DFT results

Crystal; Space group; System; Theory; Remark; Ionization potential [eV]
CaI2; -; Se substituting for I in a sheet, 1 in 24; PBEsol; -; 6.49
MgZn₂O₃; Pmn2₁; (100) surface plane, 9.7 Å thick; PBEsol; -; 5.65
Ga₅PAs₄; I4̄m2; (100) surface plane, 4.0 Å thick; PBEsol; -; 5.24
PbSnS2; P21/c; sheet, 3 layers; BEEF-vdW; -; 4.63
Hf₂S₃Se; Pm; two-dimensional (2D) nanosheet, layer number N = 1; HSE06+D3; -; 6.63
MgLa2P2; P4/mbm; (101) surface, 10.6 Å film; HSE12s; -; 3.09
Ga₃BN₂P₂; P3m1; (112̄0) surface plane, 8.3 Å thick; HSE06; -; 5.43
SnPtS₂Se₂; Cm; two-dimensional (2D) nanosheet, 4 ML; r2SCAN+D3(BJ)-ATM+SOC; doubtful; 4.72
gallium orthovanadate; C2/m; (001) surface plane, 12.4 Å thick; PBEsol; -; 7.00
CaZnSi; P63/mmc; (11-20) surface, 4.2 Å film; r2SCAN; -; 3.35
LiCaAs; Pnma; (001) surface plane, 15.7 Å thick; HISS; -; 2.94
ZnAlSbTe; R3m; (112̄0) surface plane, 4.3 Å thick; HSE12; -; 5.88
PbSnTe₂; R3̄m; (112̄0) surface plane, 9.0 Å thick; r2SCAN; -; 4.67
LiCrBr₄; P2/m; two-dimensional (2D) nanosheet, 2 ML; rVV10; -; 6.34
Y₂SnC; P6₃/mmc; (112̄0) surface plane, 3.6 Å thick; HSE06; -; 2.84
In₃Al₂N₂P₃; Imm2; (010) surface plane, 7.7 Å thick; WC; -; 4.68
LaFAt2; R3m; sheet, 4 layers; r2SCAN+D3(BJ); doubtful: the result may have an error that comes from the set-up or the analysis; 5.97
Al₃PAs₂; Cmc2₁; (010) surface plane, 10.3 Å thick; TPSS; -; 5.50
Al₄P₃As; P3m1; (112̄0) surface plane, 7.8 Å thick; MS-PBEl; -; 5.84
HgPtCl₆; C2/m; two-dimensional (2D) nanosheet, 3 ML; r2SCAN+D3(BJ); -; 7.03
Ca₂FeN₂; C2/m; (001) surface plane, 11.2 Å thick; r2SCAN; not the ground state; 1.52
Ra₂Si; Fm3̄m; (110) surface plane, 11.4 Å thick; r2SCAN; -; 2.36
CsRbO; R3m; (112̄0) surface plane, 4.1 Å thick; PBEsol; -; 2.06
InAl₂P₂As; P6₃mc; (101̄0) surface plane, 6.9 Å thick; MGGAC; -; 5.46
Pb₃SnS₂Se₂; P4/mmm; (110) surface plane, 14.9 Å thick; HSE06; -; 4.20
Hg₃ZnSe₂Te₂; R3m; (112̄0) surface plane, 6.6 Å thick; AM05; -; 5.16
NaMg₂AlS₄; I4̄2m; (100) surface plane, 12.0 Å thick; WC; -; 5.76
NaAg₂Cl₃; I4/mmm; (100) surface plane, 9.7 Å thick; HSE06; -; 6.29
Pd₂GeO₆; C2/m; two-dimensional (2D) nanosheet, layer number N = 1; rVV10; -; 8.10
LiLuF4; I41/a; (001) surface, 10.5 Å film; HISS+SOC; -; 11.24
IrSbTe; P213; (001) surface, 6.4 Å film; PBEsol; -; 4.76
diyttrium triselenide; C2/c; (010) surface plane, 6.0 Å thick; HSE06; -; 5.80